Calculations on an O atom (bonded to 1 In, 1 Ga and 2 Zn; 3.40 Å from the defect) at an O vacancy (charge +2; the missing O was bonded to 1 Ga and 2 Zn; nearest metals Ga at 2.0 Å, Ga at 3.0 Å, Zn at 3.0 Å, Zn at 3.0 Å and Ga at 3.1 Å) in non-crystalline InGaZnO4 formed by cooling at 270 kelvin per picosecond with HSE06 on r2SCAN geometries (remark: such values missed their lab check; a learned potential made the glass; includes a lasting rearrangement of the glass; the sign means little, as η is near 1) yield a quadrupole coupling C_Q of ¹⁷O of 1.81 MHz.
With r2SCAN+rVV10, we obtain for one Rh atom on free-standing graphene with a divacancy whose 4 rim atoms each carry one H (at its deepest site) a distance from the sheet's mid-plane of 0.54 Å, a Bader charge of Rh of 0.43 e, a Hirshfeld moment of Rh of 0.00 μB, a net spin moment of 0 μB, a shortest Rh-H distance of 1.76 Å and a shortest Rh-C distance of 2.08 Å.
With r2SCAN meta-GGA, we obtain for Cu segregated at the Σ5 (210)[001] symmetric tilt grain boundary in fcc Rh (substituting on the most compressed Rh site, one solute atom per 0.81 nm²) (remark: this method missed its lab check) a segregation energy from a substitutional site in bulk Rh (negative if bound) of -0.08 eV.
Calculations on an O atom (bonded to 2 In, 1 Ga and 1 Zn; 3.46 Å from the defect) at an O vacancy (charge +2; the missing O was bonded to 3 In; nearest metals In at 2.3 Å, In at 2.4 Å, In at 2.7 Å, Ga at 3.0 Å and Zn at 3.1 Å) in amorphous In-Ga-Zn-O (In:Ga:Zn = 4:2:3) with LAK on r2SCAN geometries (remark: such values missed their lab check; a learned potential made the glass; includes a lasting rearrangement of the glass) yield a quadrupole coupling C_Q of ¹⁷O of -2.85 MHz.
Calculations on the SiHBr⁻ + F dissociation channel of electron attachment to an isolated SiHFBr molecule with r2SCAN-D4//ωB97X-D3(BJ) (remark: not checked against measurements) yield a thermochemical threshold energy at 0 K of 3.85 eV.
With r2SCAN+rVV10, we obtain for the reaction O-H* + MoCl5 → O-MoCl4* + HCl on (0001) surface of β-Si3N4 with 6.0 OH and 6.0 NH groups per square nanometre (1.50 nm² cell) (remark: this method missed its lab check on barriers; a higher saddle may lie on the way; the slab has a lower form) a transition-state energy (relative to the separated reactants) of 0.04 eV.
Calculations on B-doped wurtzite Al0.67Sc0.33N with B on 8.33% of cation sites ((0001) film at -2% biaxial strain, one quasi-random Al28Sc16B4N48 cell, uniform polarization reversal through the layered hexagonal structure) with DFT-LDA (remark: the same calculation in r2SCAN+rVV10 missed its lab check; real films switch at far lower fields) yield an intrinsic coercive field from the path's steepest slope (forward) of 23.4 MV/cm and an intrinsic coercive field from the path's steepest slope (backward) of 38.8 MV/cm.
With PBEsol ΔSCF on r2SCAN+rVV10 geometries, we obtain for a surface Hf atom (bonded to 6 O, and to N of the adsorbate; 1.6 Å below the adsorbate-free surface's top heavy atom) beside the adsorbed product of the step O-H* + SiMe2(NMe2)2 → O-SiMe2(NMe2)* + HNMe2 on surface-hydroxylated m-HfO2(-111) (2.3 OH_t and 2.3 OH_br per nm²) (coverage 0.76 per nm²) (remark: its lab check passed, but had no case like this; the product may have lower forms; less sure for a transition metal in a compound) a core-level Hf 4f7/2 binding-energy shift (relative to the substrate's own line) of 0.17 eV.
Calculations on layered hexagonal (held flat) AlN with Ga on 8.33% of the cation sites (stress-free, one quasi-random Al44Ga4N48 cell) with HSE06 on r2SCAN+rVV10 geometries (remark: not checked against measurements) yield an energy relative to the wurtzite phase of 252.8 meV per formula unit.
With HSE06 (relaxed in HSE06), we obtain for interstitial O in amorphous In-Ga oxide (In:Ga = 1:1) (at a site where it rests at charge 0 as a peroxide ion, with O bonded to In at 2.24 Å, In at 2.39 Å, In at 2.63 Å, and O bonded to In at 2.13 Å, In at 2.17 Å, Ga at 2.34 Å) (remark: a learned potential made the glass; not checked against measurements, and a related check on crystals missed; the RPA puts such levels lower in energy; one site in one model) a transition level below conduction band (0/-2) of 1.13 eV.
With CCSD(T)//ωB97X-D3(BJ), we obtain for CHF2⁻ formation from gaseous CH2FCHF2 by electron-induced dipolar dissociation with loss of CH2F⁺ (parent molecule: 1,1,2-trifluoroethane) (remark: not checked against measurements) a thermochemical threshold energy at 0 K of 12.29 eV.
With r2SCAN+rVV10 with HSE06 band edges, we obtain for a substitutional Sb impurity at the P site in In4AsP3 (space group #215) (an ordered alloy, in the growth that favours it most, with chemical potentials relative to the elements of -0.41 eV for Sb and -0.7 eV for P) (remark: the defect may not keep this charge in a larger cell; not checked against measurements) a formation energy with Fermi level at valence band top (charge +1) of 0.78 eV.
Calculations on an O atom (bonded to 2 In and 1 Ga; 3.35 Å from the defect) at an O vacancy (charge 0; the missing O was bonded to 1 In and 3 Zn; nearest metals In at 1.7 Å, Zn at 2.0 Å, Zn at 2.3 Å, Zn at 2.5 Å and Zn at 3.4 Å) in amorphous In-Ga-Zn-O (In:Ga:Zn = 3:1:2) with HSE06 on r2SCAN geometries (remark: such values missed their lab check; a learned potential made the glass; it may ionize in a larger cell) yield a quadrupole coupling C_Q of ¹⁷O of 5.24 MHz.
Calculations on the gas-phase dissociative electron attachment e⁻ + GaH3(thf) → GaH3⁻ + THF (thf: tetrahydrofuran) with CCSD(T)//ωB97X-D3(BJ) (remark: not checked against measurements) yield a thermochemical threshold energy at 0 K of 0.47 eV.
Calculations on the band of the Hf-Cl stretch of Cl bonded to Hf (2 modes per cell) at the reacting site after the step O-HfCl3* + H2S → O-HfCl2(SH)* + HCl (earlier: HfCl4 binds at O-H and loses Cl as HCl) on α-cristobalite SiO2(101) with 4.9 single silanols per nm² (1.6 nm² cell) with rev-vdW-DF2 (remark: not checked against measurements; the product may have lower forms; less sure, as it couples to atoms that were held) yield an infrared intensity (per cell, field normal to the surface) of 25 km/mol.
With HSE06 ΔSCF on r2SCAN+rVV10 geometries, we obtain for a surface Al atom (bonded to 3 N, and to C of the adsorbate; 0.1 Å above the adsorbate-free surface's top heavy atom) beside intact adsorbed AlMe3 on bare AlN (10-10) substrate (coverage 1.08 per nm²) (remark: its lab check passed, but had no case like this; its calibration, in a metal, may not carry over; at best metastable, as a reacted form is lower) a core-level Al 2p3/2 binding energy (from the vacuum level of the adsorbate-free surface, calibrated to one measured line) of 77.98 eV.
With rev-vdW-DF2//r2SCAN+rVV10, we obtain for the reaction 1/2 F2(g) → F(surface) on initially bare Mo(110), after adsorbing 1.2 F per nm² (0.84 nm² cell) (remark: r2SCAN+rVV10 missed its lab check) a mean reaction energy (from zero up to this coverage) of -4.01 eV.
Calculations on the reaction CH3N* → CH2N* + H* on Si-terminated ZrSi2(021) (axes c < a < b) with RPBE//rev-vdW-DF2 yield an activation barrier from the adsorbed reactant of 1.01 eV.
With transition-state theory with Eckart tunneling on ωB97M-V//ωB97X-D3(BJ), we obtain for the gas-phase oxidative addition of NH3 to Rh(Me-amd)(CO)2 to give RhH(Me-amd)(NH2)(CO)2 (Me-amd: N,N'-dimethylacetamidinate) (remark: this method missed its lab check on rates; may be far slower at low pressure) a log10 of the rate constant in cm³ molecule⁻¹ s⁻¹ (100 °C, high-pressure limit) of -38.4, a log10 of the rate constant in cm³ molecule⁻¹ s⁻¹ (200 °C, high-pressure limit) of -33.2, a log10 of the rate constant in cm³ molecule⁻¹ s⁻¹ (300 °C, high-pressure limit) of -29.7 and a log10 of the rate constant in cm³ molecule⁻¹ s⁻¹ (400 °C, high-pressure limit) of -27.2.
Calculations on Y-doped polar orthorhombic Hf0.5Zr0.5O2 (Pca2₁) with Y on 6.25% of cation sites and charge-compensating vacancies on 1.56% of O sites (stress-free, one quasi-random Hf15Zr15Y2O63 cell) with r2SCAN+rVV10 yield a mean Born effective charge of Y of 3.97 e, a mean Born effective charge of Hf of 5.21 e, a mean Born effective charge of Zr of 5.29 e and a mean Born effective charge of O of -2.63 e.
With rev-vdW-DF2//r2SCAN+rVV10, we obtain for the reaction Zr* + 4 F* + 4 SiCl4(g) → ZrCl4(g) + 4 SiFCl3(g) at the added Zr atom (originally bonded to 6 F) on β-ZrF4(100) with one added ZrF4 unit (1.54 nm² cell) (remark: r2SCAN+rVV10 missed its lab check on which materials etch) an overall reaction energy per atom removed of 0.31 eV.
Calculations on the unimolecular gas-phase decomposition of Mn(O2CH) to Mn + O2CH with ωB97M-V//ωB97X-D3(BJ) (remark: not checked against measurements) yield a bond dissociation energy at 0 K of 3.62 eV.
Calculations on wurtzite AlN with Y on 50% of the cation sites (stress-free, one quasi-random Al24Y24N48 cell) with HSE06 hybrid DFT yield a static permittivity perpendicular to c (at fixed strain) of 11.43 and a static permittivity along c (at fixed strain) of 16.43.
With r2SCAN+rVV10, we obtain for the reaction MoO2Cl2 → MoO2Cl* + Cl* (dissociative adsorption) on clean (110) surface of Cu (1.08 nm² cell) (remark: not checked against measurements) an adsorption energy before reaction (negative if bound) of -2.80 eV and a reaction energy (from the separated reactants to the product) of -2.93 eV.
Calculations on Sn on Zn's site next to a vacancy of Zn in wurtzite ZnO (space group P63mc) (charge +1, spin 1/2, about C1 symmetry, nucleus: O with 3 Zn at 2.00 to 2.01 Å, with the most spin) with DD-PBE0 on HSE06 geometries yield an isotropic ¹⁷O hyperfine coupling a of -52.1 MHz, an axial ¹⁷O hyperfine coupling b (A∥ = a + 2b) of -125 MHz, a quadrupole coupling eQVzz/h of ¹⁷O of -13.0 MHz and a net spin on the atom (in its Voronoi cell) of 0.849 electrons.
Calculations on gaseous [Mg(NHtBu)2]2 with PBE0-D3(BJ) yield a shortest Mg-N distance (centre to ligand) of 1.916 Å, a longest Mg-N distance (centre to ligand) of 2.070 Å, an intrinsic atomic orbital charge on the central Mg of 1.55 e, a Bader charge on the central Mg of 1.69 e and a distance between the two central atoms of 2.877 Å.
With ωB97X-D3(BJ), we obtain for gaseous SnF(OH)3⁻ (doublet, anion of: fluorotrihydroxotin) a largest O-Sn-O angle of 109 degrees.
Calculations on the H–H complex (H_{i}–H_{i}) in 3C-SiC (space group #216) (in its lowest form at each charge) with HSE06 hybrid DFT (remark: not checked against measurements) yield a relaxation volume (charge 0) of 8.2 Å³, a slope of the formation energy with tensile biaxial strain in the (001) plane (charge 0, minimum over orientations) of -166 meV/%, a slope of the formation energy with tensile biaxial strain in the (001) plane (charge 0, maximum over orientations) of -142 meV/%, a slope of the formation energy with tensile strain under uniaxial stress along [110] (charge 0, minimum over orientations) of -129 meV/% and a slope of the formation energy with tensile strain under uniaxial stress along [110] (charge 0, maximum over orientations) of -47 meV/%.
Calculations on the gas-phase dissociation Se(OEt)2⁺ → Se(OEt) + OEt⁺ (rearranged) with ωB97M-V//ωB97X-D3(BJ) (remark: not checked against measurements) yield a dissociation energy at 0 K of 0.60 eV.
With r2SCAN meta-GGA, we obtain for Si-site B impurity at the 90-degree Shockley partial dislocation in Si (space group #227) (Burgers vector 1/6⟨112⟩, line along ⟨110⟩, glide plane (111), core structure: glide set, with the single-period reconstruction, one defect per 15.4 Å of line) a distance from B to its nearest atom (in the bulk, charge -1) of 2.08 Å and a Löwdin charge of B (in the bulk, charge -1) of -0.76 e.
With harmonic transition-state theory on rev-vdW-DF2, we obtain for the TiSi2(131) surface step CHCHCHC(ad) → CCHCHC(ad) + H(ad) (Strukturbericht C54, Si/Ti-terminated, cell edges a < b < c) (remark: this method missed its lab check on barriers) a log10 of the forward rate constant in s⁻¹ (200 °C) of 3.7, a log10 of the forward rate constant in s⁻¹ (300 °C) of 5.4, a log10 of the forward rate constant in s⁻¹ (400 °C) of 6.5 and a log10 of the backward rate constant in s⁻¹ (300 °C, per site at unit coverages) of 8.9.
Calculations on the N–H complex (N_{Se}–H_{i}) in 2H-WSe2 (space group #194) (2H polytype, at the measured lattice, charge 0, atom: N with 1 H at 1.02 Å and 3 W at 2.10 Å, part of the defect) with HSE06 ΔSCF on r2SCAN geometries (remark: such values missed their lab check) yield a core-level N 1s binding-energy shift (relative to N on Se's site at charge -1) of 1.89 eV.